First-principles data

r²SCAN predicts that a substitutional Li impurity at the Ru site (LiRu) in RuTi (space group Pm-3m) (remark: not checked against measurements) has a heat of solution of lithium (references: bulk Li and bulk Ru) of 2.07 eV.